DFT results

[DD-PBE0 on HSE06 geometries] Si2N2O (Cmc21), B on Si's site next to interstitial H, charge +1, spin 1/2, about C1 symmetry, nucleus: B with 1 O at 1.43 Å and 3 N at 1.52 to 1.70 Å, part of the defect, 1.64 Å from the atom with the most spin: isotropic ¹¹B hyperfine coupling a = -16.9 MHz, axial ¹¹B hyperfine coupling b (A∥ = a + 2b) = 2.05 MHz, quadrupole coupling eQVzz/h of ¹¹B = -1.31 MHz, net spin on the atom (in its Voronoi cell) = -0.013 electrons
[r2SCAN on HSE06 geometries] 3C-silicon carbide (F-43m, #216), Si-site B (B_Si), 3C polytype, charge 0, spin 1/2, about C3v symmetry, nucleus: B with 3 C at 1.65 to 1.66 Å, part of the defect, 2.42 Å from the atom with the most spin (remark: in a test radical the isotropic part was over 25% off the all-electron value): isotropic ¹¹B hyperfine coupling a = -4.77 MHz, axial ¹¹B hyperfine coupling b (A∥ = a + 2b) = 1.72 MHz
[HSE06] c-boron nitride, N self-interstitial (N_i), charge 0, spin 1/2, about D2 symmetry, nucleus: B with 4 N at 1.44 to 1.60 Å, 1.44 Å from the atom with the most spin, mean of 4 alike (remark: in a test radical the isotropic part was over 25% off the all-electron value): isotropic ¹¹B hyperfine coupling a = 12.3 MHz, axial ¹¹B hyperfine coupling b (A∥ = a + 2b) = 4.89 MHz
[HSE06] zinc-blende SiGe (F-43m, #216), H-B pair (H_i–B_Ge), an ordered alloy, charge -1, spin 1/2, about C3v symmetry, nucleus: B with 1 H at 1.32 Å and 3 Si at 2.05 Å, part of the defect, 3.06 Å from the atom with the most spin (remark: this charge is never the stable one; probably depends on the cell's size; in a test radical the isotropic part was over 25% off the all-electron value): isotropic ¹¹B hyperfine coupling a = 72.2 MHz, axial ¹¹B hyperfine coupling b (A∥ = a + 2b) = 7.54 MHz
[HSE06] diamond cubic silicon (Fd-3m, #227), B–vacancy pair (v_Si–B_Si), charge 0, spin 1/2, about Cs symmetry, nucleus: B with 3 Si at 2.03 to 2.04 Å, part of the defect, 4.37 Å from the atom with the most spin (remark: in a test radical the isotropic part was over 25% off the all-electron value): isotropic ¹¹B hyperfine coupling a = 0.75 MHz, axial ¹¹B hyperfine coupling b (A∥ = a + 2b) = 0.57 MHz
[r2SCAN on HSE06 geometries] wurtzite GaN (P63mc), B on Ga's site, charge +1, spin 1/2, about C3v symmetry, nucleus: B with 3 N at 1.53 Å, part of the defect, 2.75 Å from the atom with the most spin (remark: in a test radical the isotropic part was over 25% off the all-electron value): isotropic ¹¹B hyperfine coupling a = -0.53 MHz, axial ¹¹B hyperfine coupling b (A∥ = a + 2b) = 0.46 MHz
[r2SCAN on HSE06 geometries] quartz (silica) (P3_221, #154), B-B pair (B_Si–B_Si), charge -1, spin 1/2, about C1 symmetry, nucleus: B with 4 O at 1.42 to 1.61 Å, part of the defect, 1.61 Å from the atom with the most spin (remark: in a test radical the isotropic part was over 25% off the all-electron value): isotropic ¹¹B hyperfine coupling a = -15.4 MHz, axial ¹¹B hyperfine coupling b (A∥ = a + 2b) = 2.69 MHz
[r2SCAN on HSE06 geometries] 2H-aluminum nitride, Al-site B (B_Al), charge +1, spin 1/2, about Cs symmetry, nucleus: B with 3 N at 1.53 Å, part of the defect, 2.7 Å from the atom with the most spin (remark: in a test radical the isotropic part was over 25% off the all-electron value): isotropic ¹¹B hyperfine coupling a = -0.36 MHz, axial ¹¹B hyperfine coupling b (A∥ = a + 2b) = 0.61 MHz
[DD-PBE0 on HSE06 geometries] monoclinic hafnium oxide, Hf-site B (B_Hf), charge 0, spin 1/2, about C1 symmetry, nucleus: B with 3 O at 1.37 to 1.40 Å and 1 Hf at 2.54 Å, part of the defect, 3.39 Å from the atom with the most spin: isotropic ¹¹B hyperfine coupling a = -0.02 MHz, axial ¹¹B hyperfine coupling b (A∥ = a + 2b) = 0.52 MHz, quadrupole coupling eQVzz/h of ¹¹B = 3.44 MHz, net spin on the atom (in its Voronoi cell) = 0.000 electrons
[HSE06] beta-silicon nitride, H-B pair (H_i–B_Si), charge -1, spin 1/2, about C1 symmetry, nucleus: B with 4 N at 1.60 to 1.62 Å, part of the defect, 2.94 Å from the atom with the most spin (remark: this charge is never the stable one; in a test radical the isotropic part was over 25% off the all-electron value): isotropic ¹¹B hyperfine coupling a = -0.06 MHz, axial ¹¹B hyperfine coupling b (A∥ = a + 2b) = 0.86 MHz
[HSE06] periclase (magnesium oxide), Mg-site B (B_Mg), charge 0, spin 1/2, about C3v symmetry, nucleus: B with 3 O at 1.53 Å and 3 Mg at 2.53 Å, part of the defect and with the most spin (remark: in a test radical the isotropic part was over 25% off the all-electron value): isotropic ¹¹B hyperfine coupling a = 671 MHz, axial ¹¹B hyperfine coupling b (A∥ = a + 2b) = 38.1 MHz